Computed values

DFT-PBEsol predicts that the Zr-W compound Zr2W in C2/m has a N(E) within ~0.2 eV of E_F of 1.254 states/eV per atom.

AM05 gives Zr2RuIn in P4/mmm a N(E) within ~0.2 eV of E_F of 0.799 states/eV per atom.